Simulation summary

At the PBEsol level, Sr2MoCdO6 (Fm-3m) shows a Poisson's ratio (Hill average) of 0.385, a longitudinal speed of sound in a polycrystal of 5.589 km/s, a transverse speed of sound in a polycrystal of 2.414 km/s and an elastic Debye temperature of 339.4 K. At the PBEsol level, argyrodite Li6PO5Cl shows a Poisson's ratio (Hill average) of 0.352, a longitudinal speed of sound in a polycrystal of 6.429 km/s, a transverse speed of sound in a polycrystal of 3.072 km/s and an elastic Debye temperature of 467.5 K. At the PBEsol level, Fe2Co (I4/mmm) shows a Poisson's ratio (Hill average) of 0.294, a longitudinal speed of sound in a polycrystal of 6.462 km/s, a transverse speed of sound in a polycrystal of 3.493 km/s and an elastic Debye temperature of 521.2 K. At the PBEsol level, MgHf3N4 (Pm-3m) shows a Poisson's ratio (Hill average) of 0.209, a longitudinal speed of sound in a polycrystal of 6.651 km/s, a transverse speed of sound in a polycrystal of 4.034 km/s and an elastic Debye temperature of 594.2 K. According to PBEsol, NbIr2 (Fd-3m) has a Poisson's ratio (Hill average) of 0.302, a longitudinal speed of sound in a polycrystal of 5.438 km/s, a transverse speed of sound in a polycrystal of 2.896 km/s and an elastic Debye temperature of 384.6 K. According to PBEsol, LiYCu4 (F-43m) has a Poisson's ratio (Hill average) of 0.356, a longitudinal speed of sound in a polycrystal of 4.552 km/s, a transverse speed of sound in a polycrystal of 2.152 km/s and an elastic Debye temperature of 295.0 K. According to r2SCAN, CaLu2O4 (Fd-3m) has a Poisson's ratio (Hill average) of 0.324, a longitudinal speed of sound in a polycrystal of 5.226 km/s, a transverse speed of sound in a polycrystal of 2.668 km/s and an elastic Debye temperature of 360.1 K. At the PBEsol level, NaAg3HfTe4 (P-43m) shows a Poisson's ratio (Hill average) of 0.418, a longitudinal speed of sound in a polycrystal of 2.550 km/s, a transverse speed of sound in a polycrystal of 0.957 km/s, an elastic Debye temperature of 102.6 K and a hole mass (harmonic mean over directions) of 0.458 m_e. According to r2SCAN, cubic CaSiO3 perovskite (Pm-3m) has a Poisson's ratio (Hill average) of 0.216, a longitudinal speed of sound in a polycrystal of 10.55 km/s, a transverse speed of sound in a polycrystal of 6.350 km/s and an elastic Debye temperature of 1001 K. Experimentally, CaSiO3 (wollastonite, P-1) has a longitudinal speed of sound of 7.48 km/s, a transverse speed of sound of 4.26 km/s and a Debye temperature of 594 K (from elastic constants). At the r2SCAN level, HfVF6 (Fm-3m) shows a Poisson's ratio (Hill average) of 0.318. At the PBEsol level, Cu3Li (Pm-3m) shows a Poisson's ratio (Hill average) of 0.328, a longitudinal speed of sound in a polycrystal of 4.816 km/s, a transverse speed of sound in a polycrystal of 2.438 km/s and an elastic Debye temperature of 359.6 K. At the r²SCAN+D3(BJ) level, ordered ZrI2.5Br0.5 (Amm2) (at the lattice parameters of Zr2I5Cl) shows a Poisson's ratio (Hill average) of 0.219.